Comparing methods with experiment: density

Yb2S3 (R-3c): calculated: r2SCAN meta-GGA 6.03 g/cm³ | experiment: 6.04 g/cm³ (rhombohedral, theoretical density); 6.07 g/cm³ (hexagonal)
Bi4Se2S (R-3m): calculated: r²SCAN+rVV10 8.13 g/cm³; r²SCAN+D3(BJ) 8.13 g/cm³; r²SCAN+D4 8.05 g/cm³; vdW-DF3-opt2 8.19 g/cm³; optB86b-vdW 8.19 g/cm³ | experiment: 8.12 g/cm³ (laitakarite); 7.93 g/cm³ (laitakarite); 8.28 g/cm³ (laitakarite)
β-InSe: calculated: DFT-LDA 5.74 g/cm³; HSE06+D3 5.326 g/cm³; optB86b-vdW 5.38 g/cm³; r2SCAN meta-GGA 5.21 g/cm³; vdW-DF3-opt2 5.41 g/cm³ | experiment: 5.55 g/cm³ (hexagonal)
rutile-type CrO2: calculated: HSE06 hybrid DFT 5 g/cm³; DFT (PBEsol) 4.998 g/cm³; DFT (PBE) 4.822 g/cm³; r2SCAN meta-GGA 4.94 g/cm³; r²SCAN+rVV10 4.97 g/cm³ | experiment: 4.89 g/cm³ (rutile, X-ray density)
GdB6 (Pm-3m): calculated: DFT (PBE) 5.3 g/cm³; r2SCAN meta-GGA 5.35 g/cm³; DFT (PBEsol) 5.394 g/cm³ | experiment: 5.26 g/cm³ (cubic)
PrP3O9·3H2O (P-6): calculated: r2SCAN meta-GGA 3.03 g/cm³ | experiment: 2.988 g/cm³ (calculated from measured unit cell, X-ray)
CaYb2O4 (Pnma): calculated: r2SCAN meta-GGA 8.08 g/cm³ | experiment: 7.97 g/cm³ (CaFe2O4 type, X-ray density, X-ray diffraction)
Sm(NO3)3·6H2O (P-1): calculated: r²SCAN+rVV10 2.52 g/cm³ | experiment: 2.375 g/cm³; 2.38 g/cm³
Nd2O2S (P-3m1): calculated: DFT (PBE) 6.21 g/cm³; r2SCAN meta-GGA 6.27 g/cm³; HSE06 hybrid DFT 6.31 g/cm³; r²SCAN+rVV10 6.33 g/cm³; DFT (PBEsol) 6.685 g/cm³ | experiment: 6.22 g/cm³; 6.47 g/cm³ (X-ray); 6.46 g/cm³ (293 K)
CsZnBP2O8 (P-1): calculated: DFT-LDA 3.738 g/cm³; r2SCAN meta-GGA 3.54 g/cm³ | experiment: 3.545 g/cm³ (triclinic, calculated from X-ray cell)
rock-salt CaSe (Fm-3m): calculated: HSE06 hybrid DFT 3.76 g/cm³; DFT (PBEsol) 3.898 g/cm³; HSE06+D3 3.98 g/cm³; r2SCAN meta-GGA 3.78 g/cm³; DFT (PBE) 3.729 g/cm³ | experiment: 3.8 g/cm³ (cubic, 298 K); 3.82 g/cm³; 3.77 g/cm³ (B1)
Ba3Cu2O4Cl2 (Pmma): calculated: r²SCAN+U 5.35 g/cm³; r2SCAN meta-GGA 5.35 g/cm³ | experiment: 5.38 g/cm³ (single crystal, 293 K, X-ray density, single-crystal X-ray diffraction); 5.44 g/cm³ (single crystal, 127 K, X-ray density, single-crystal X-ray diffraction)
ZnCl2 (Pna21): calculated: r²SCAN+D4 3.05 g/cm³; DFT (PBEsol) 2.975 g/cm³; HSE06+D3 3.1 g/cm³; PBE+D3(BJ) 3.066 g/cm³; r2SCAN meta-GGA 2.92 g/cm³ | experiment: 2.98 g/cm³ (δ, calculated from lattice parameters)
α-ZrSi: calculated: DFT-LDA 5.855 g/cm³; DFT (PBEsol) 5.723 g/cm³; DFT (PBE) 5.577 g/cm³; r2SCAN meta-GGA 5.61 g/cm³; r²SCAN+rVV10 5.64 g/cm³ | experiment: 5.65 g/cm³ (FeB type, x-ray); 5.56 g/cm³ (B27 orthorhombic)
AuSb2 (Pa-3): calculated: DFT (PBEsol) 9.855 g/cm³; r²SCAN+rVV10 9.73 g/cm³; DFT (PBE) 9.382 g/cm³; DFT-LDA 10.06 g/cm³; optB86b-vdW 9.54 g/cm³ | experiment: 9.91 g/cm³ (aurostibite, from X-ray cell); 9.89 g/cm³ (pyrite type, X-ray density)
Ce2W3O12 (C2/c): calculated: HSE06 hybrid DFT 6.64 g/cm³; r²SCAN+U 6.69 g/cm³ | experiment: 6.77 g/cm³ (298 K)